{"formula": "TiO2 (anatase)", "case": "(112) film at -0.5% biaxial strain, space group C2/c", "xc": "r2SCAN+rVV10", "remark": "not checked against measurements", "share of O in the valence band edge": 0.97, "share of Ti in the conduction band edge": 0.98}
{"formula": "anatase TiO2:Zr (1 Zr_Ti per 8 f.u.)", "case": "(001) film at 0% biaxial strain, space group P-42m", "xc": "r2SCAN+rVV10", "remark": "not checked against measurements", "share of O in the valence band edge": 0.97, "share of Ti in the conduction band edge": 0.97}
{"formula": "perovskite-phase NdGaO3", "case": "stress-free, space group Pnma", "xc": "r2SCAN+rVV10", "remark": "not checked against measurements; 4f levels left out", "share of O in the valence band edge": 0.93, "share of Nd in the valence band edge": 0.06, "share of Ga in the conduction band edge": 0.70, "share of O in the conduction band edge": 0.26}
{"formula": "B-doped rutile TiO2 with 2 B replacing Ti and 1 O vacancy per 12 formula units", "case": "lowest arrangement found, stress-free, space group P1", "xc": "r2SCAN+rVV10", "remark": "not checked against measurements; the rutile cell is partly reconstructed; the rutile cell can't hold a distortion that may lower it", "share of O in the valence band edge": 0.98, "share of Ti in the conduction band edge": 0.94, "share of O in the conduction band edge": 0.06}
{"formula": "TiO2:Si (rutile, 1 Si_Ti in 8 f.u.)", "case": "(001) film at +2% biaxial strain, space group C2", "xc": "r2SCAN+rVV10", "remark": "not checked against measurements", "share of O in the valence band edge": 0.96, "share of Ti in the conduction band edge": 0.93, "share of O in the conduction band edge": 0.07}
{"formula": "anatase TiO2 with 2 Nd for Ti and 1 O vacancy in 8 formula units", "case": "lowest arrangement found, stress-free, space group P1", "xc": "r2SCAN+rVV10", "remark": "not checked against measurements; the anatase cell is probably only metastable; the anatase cell is partly reconstructed; 4f levels left out", "share of O in the valence band edge": 0.94, "share of Ti in the valence band edge": 0.06, "share of Ti in the conduction band edge": 0.96}
{"formula": "anatase TiO2 with 5 Sn for Ti in 8 formula units", "case": "one quasi-random cell, stress-free, space group P2", "xc": "r2SCAN+rVV10", "remark": "not checked against measurements", "share of O in the valence band edge": 0.96, "share of Ti in the conduction band edge": 0.79, "share of O in the conduction band edge": 0.10, "share of Sn in the conduction band edge": 0.10}
{"formula": "rocksalt MgO with 1 Mg replaced by Be in a supercell of 16 formula units", "case": "(111) film at +1% biaxial strain, space group Cm", "xc": "r2SCAN+rVV10", "remark": "not checked against measurements", "share of O in the valence band edge": 0.98, "share of O in the conduction band edge": 0.50, "share of Mg in the conduction band edge": 0.44, "share of Be in the conduction band edge": 0.06}
{"formula": "anatase TiO2 with 1 Al for Ti and 1 V for Ti in 8 formula units", "case": "lowest arrangement found, stress-free, space group P2", "xc": "r2SCAN+rVV10", "remark": "not checked against measurements", "share of O in the valence band edge": 0.96, "share of V in the conduction band edge": 0.74, "share of Ti in the conduction band edge": 0.13, "share of O in the conduction band edge": 0.12}
{"formula": "TiO2:Si (rutile, 1 Si_Ti in 8 f.u.)", "case": "(101) film clamped to the lattice of SnO2, space group P1", "xc": "r2SCAN+rVV10", "remark": "not checked against measurements", "share of O in the valence band edge": 0.95, "share of Ti in the valence band edge": 0.05, "share of Ti in the conduction band edge": 0.95}
{"formula": "rutile TiO2", "case": "(101) film clamped to the lattice of SnO2, space group Pc", "xc": "r2SCAN+rVV10", "remark": "not checked against measurements", "share of O in the valence band edge": 0.96, "share of Ti in the conduction band edge": 0.96}
{"formula": "anatase TiO2 co-doped with 1 Ga and 1 Ta on Ti sites per 8 formula units", "case": "lowest arrangement found, stress-free, space group P-42m", "xc": "r2SCAN+rVV10", "remark": "not checked against measurements", "share of O in the valence band edge": 0.97, "share of Ti in the conduction band edge": 0.98}